{"formula": "orthorhombic AgGaSiSe₄", "sg": "P222₁, no. 17", "xc": "r2SCAN meta-GGA", "magnetic moment per atom [μB per atom]": 0.0}
{"formula": "Cd3PI3", "sg": "Pmm2", "xc": "r2SCAN+rVV10", "magnetic moment per atom [μB per atom]": 0.0}
{"formula": "tetragonal Hg₂(CN)Cl", "sg": "P4mm, no. 99", "xc": "r2SCAN+rVV10", "magnetic moment per atom [μB per atom]": 0.0}
{"formula": "tetragonal Sr₂NbO₄", "sg": "I4/mmm, no. 139", "xc": "r2SCAN+rVV10", "magnetic moment per atom [μB per atom]": 0.0}
{"formula": "tetragonal CsBaAs", "sg": "P4/nmm, no. 129", "xc": "r2SCAN+rVV10", "magnetic moment per atom [μB per atom]": 0.0}
{"formula": "InHfS2", "sg": "P63/mmc", "xc": "r2SCAN meta-GGA", "remark": "the magnetic order is undecided", "magnetic moment per atom [μB per atom]": 0.0}
{"formula": "trigonal AlGe₂Se", "sg": "P3̄m1, no. 164", "xc": "optB86b-vdW", "magnetic moment per atom [μB per atom]": 0.0}
{"formula": "tetragonal ScAlTe", "sg": "P4/nmm, no. 129", "xc": "r2SCAN+rVV10", "remark": "the magnetic order is undecided", "magnetic moment per atom [μB per atom]": 0.2}
{"formula": "PbSn3Te4", "sg": "Pm-3m", "xc": "r2SCAN meta-GGA", "magnetic moment per atom [μB per atom]": 0.0}
{"formula": "Be7SiN6", "sg": "Cm", "xc": "r2SCAN meta-GGA", "magnetic moment per atom [μB per atom]": 0.0}
{"formula": "rhombohedral SrHgTi₂O₆", "sg": "R3, no. 146", "xc": "r2SCAN meta-GGA", "magnetic moment per atom [μB per atom]": 0.0}
{"formula": "monoclinic Li₃AgCr₂O₈", "sg": "C2, no. 5", "xc": "r2SCAN meta-GGA", "magnetic moment per atom [μB per atom]": 0.0}
{"formula": "Lu(H2PO2)3", "sg": "R-3", "xc": "DFT (PBEsol)", "magnetic moment per atom [μB per atom]": 0.0}
{"formula": "Pb2MgF6", "sg": "Aea2", "xc": "r2SCAN meta-GGA", "magnetic moment per atom [μB per atom]": 0.0}
{"formula": "trigonal Li₂CoAl₂Si", "sg": "P3m1, no. 156", "xc": "r2SCAN meta-GGA", "magnetic moment per atom [μB per atom]": 0.0}
{"formula": "orthorhombic GeH₃F", "sg": "Cmc2₁, no. 36", "xc": "r2SCAN+rVV10", "magnetic moment per atom [μB per atom]": 0.0}
{"formula": "rhombohedral Li₅AlB₄", "sg": "R3̄m, no. 166", "xc": "r2SCAN meta-GGA", "magnetic moment per atom [μB per atom]": 0.0}
{"formula": "SmOI", "sg": "P4/nmm", "xc": "r2SCAN+rVV10", "remark": "4f moments left out", "magnetic moment per atom [μB per atom]": 0.0}
{"formula": "NaCl-type YbS", "xc": "r2SCAN+rVV10", "magnetic moment per atom [μB per atom]": 0.0}
{"formula": "monoclinic Pb₂ThSi₂O₈", "sg": "C2/m, no. 12", "xc": "r2SCAN+rVV10", "magnetic moment per atom [μB per atom]": 0.0}
{"formula": "hexagonal MnH₃AsO₆", "sg": "P6₃, no. 173", "xc": "r2SCAN+rVV10", "magnetic moment per atom [μB per atom]": 0.0}
{"formula": "tetragonal LiAcSb₂S", "sg": "P4/nmm, no. 129", "xc": "r2SCAN+rVV10", "magnetic moment per atom [μB per atom]": 0.0}
{"formula": "tetragonal CaRhBeSi₂", "sg": "P4/nmm, no. 129", "xc": "DFT (PBE)", "magnetic moment per atom [μB per atom]": 0.0}
{"formula": "KPdH4", "sg": "P4/mmm", "xc": "r2SCAN+rVV10", "magnetic moment per atom [μB per atom]": 0.0}